Computed values

## NH3(ads) → NH2(ads) + H(ads) on Ir(111) at a Cl precoverage of 7.8 nm⁻², cell cross-section 1.03 nm^2
RPBE//rev-vdW-DF2 results
remark: the layer rearranges into a higher form than its reference, and a lower one may exist; the search may have missed a lower arrangement of the layer
activation barrier from the adsorbed reactant: 2.11 eV
reverse activation barrier from the separately adsorbed products: 0.55 eV
energy of the transition state relative to the gas-phase reactant: 1.26 eV
energy of the transition state less that on the clean surface, both relative to the gas: 0.62 eV

## dissociation of Rh(acac)(CO)2* into Rh(CO)2* and acac* on the Rh(100) surface, acac: acetylacetonate
r2SCAN+rVV10//rev-vdW-DF2 results
remark: the same calculation in rev-vdW-DF2 missed its lab check
activation barrier from the adsorbed reactant: 1.09 eV
energy of the transition state relative to the gas-phase reactant: -3.78 eV

## elementary step AlF* → Al* + F* on the Al-terminated (100) surface of NiAl
RPBE//rev-vdW-DF2 results
activation barrier from the adsorbed reactant: 0.78 eV
energy of the transition state relative to the gas-phase reactant: -1.56 eV

## reaction MoH2Cp2* → MoH2(cyclo[CCHCHCHCH])(Cp)* + H* on Mo(321) precovered with 1.8 (Cp) per nm², cell cross-section 1.67 nm^2
rev-vdW-DF2 results
remark: this method missed its lab check on clean surfaces' barriers; an adsorbate's ring lies on the surface, and has nearly left its metal; an adsorbed state may be short-lived; it may split as it lands
activation barrier from the adsorbed reactant: 0.56 eV

## reaction Ru(dmpd)2* → Ru(dmpd)* + dmpd* on Ru(0001) precovered with 7.5 O per nm², 1.59 nm² cell, dmpd: 2,4-dimethylpentadienyl
rev-vdW-DF2 results
remark: this method missed its lab check on clean surfaces' barriers; the barrier may be far too high, as the path may not begin at the reactant's lowest pose; DFT didn't follow the whole path; the saddle is mainly another motion than the bond's breaking
activation barrier from the adsorbed reactant: 0.82 eV

## reaction Ru(dmbd)(CO)3* → Ru(CH3C(CH2)C(CH2)CH2)(CO)3* + H* on Al-terminated RuAl(100) precovered with 16.1 H per nm², 1.61 nm² cell, dmbd: 2,3-dimethylbutadiene
RPBE//rev-vdW-DF2 results
activation barrier from the adsorbed reactant: 0.89 eV
energy of the transition state relative to the gas-phase reactant: 0.66 eV
energy of the transition state less that on the clean surface, both relative to the gas: -0.58 eV